Simulation summary

clean (0001) surface of ruthenium, reaction Ru(EtCp)2 → C14H17Ru* + H* (by C-H scission; Ru(EtCp)2 = bis(ethylcyclopentadienyl)ruthenium) at a full inhibitor layer of butylamine (bound by BuNH2 → C4H10N* + ½ H2; 2.5 per nm²), less one molecule per cell,, at a gas pressure of 10 Pa, in a 1.57 nm² simulation cell by transition-state theory on r2SCAN+rVV10 (remark: not checked against measurements; a higher saddle may lie on the way; an unconfirmed saddle; the inhibitors move aside, over an unknown barrier; with estimated vibrations) → log10 of the net rate per site in s⁻¹, ignoring competing reactions (150 °C) 4.2, log10 of the net rate per site in s⁻¹, ignoring competing reactions (250 °C) 4.1, log10 of the net rate per site in s⁻¹, ignoring competing reactions (350 °C) 4.1
reaction Ti(N(CH3)2)2Cl2(g) + 13 AlH(CH3)2(g) → Al3Ti(s) + 2 Al(N(CH3)2)(CH3)2(g) + 6 Al(CH3)3(g) + 2 Al(CH3)2Cl(g) + 13/2 H2(g) by rev-vdW-DF2 (remark: this method missed its lab check, putting depositions too far uphill) → electronic reaction energy -6.90 eV, reaction free energy with each gas at 1 bar (200 °C) -6.68 eV, reaction free energy with each gas at 1 bar (300 °C) -6.70 eV, reaction free energy with each gas at 1 bar (400 °C) -6.72 eV
amorphous phosphosilicate with a 1:8 phosphorus-to-silicon atom ratio (represented by Si32P4O74), reaction Si-O + H2 → Si-H + H-O of one molecule with one Si-O bond, lowest obtained in a survey of bonds of the same type by PBE0-D3(BJ) on r2SCAN+rVV10 geometries (remark: the same calculation in r2SCAN+rVV10 missed its lab check on reaction energies; the glass is a bond-switching model) → reaction energy (from the free gas and the empty glass, negative if favourable) 0.41 eV
4H-SiC (P6_3mc), interstitial Pt atom (Pt_i), μ_tot(q = -1) = 1 μB, μ_tot(q = -2) = 0 μB by r2SCAN → mass-weighted displacement ΔQ between the charge states (-1/-2) 1.43 amu^½ Å, largest displacement of an atom between the charge states (-1/-2) 0.11 Å